When KScS₂ [P3̄m1, No. 164] is calculated with PET-OMat-S+D3(BJ) (machine-learned potential), the E_f is -1.89 eV/atom.

When Sc₂N [R3̄m, No. 166] is calculated with PET-OMat-S (machine-learned potential), the E_f is -1.29 eV/atom.

When LiBa₂RuO₆ [Fm3̄m, No. 225] is calculated with vdW-DF-C09 (remark: doubtful: it includes the strain energy of another functional's geometry), the E_f is -2.29 eV/atom.

When Ba2SrWO6 [Fm-3m] is calculated with r2SCAN+D3(BJ)-ATM, the E_f is -3.01 eV/atom.

When Ba₂AuCu [Fm3̄m, No. 225] is calculated with AM05, the E_f is -0.23 eV/atom.

When Sn₂SSe [R3̄m, No. 166] is calculated with SCAN+rVV10, the E_f is -0.39 eV/atom.

When In3Ga2AlP6 [P-4m2] is calculated with PET-OMat-S (machine-learned potential), the E_f is -0.34 eV/atom.

We ran mBEEF on Li₂TeS₃ [Cc, No. 9] (remark: doubtful: it includes the strain energy of another functional's geometry) and found that its E_f is -0.76 eV/atom.